crystal & symmetry & functional & DOS near E$_{F}$ (about ±0.4 eV) [states/eV per atom] \\
\hline
Ti3Cu3S8 & R-3m & DFT (PBEsol) & 0.411 \\